HSE gives KHf2PbSe6 (space group C2/c) a mean density of states in a window of roughly ±0.4 eV centred on E_F of 0.101 states/eV per atom.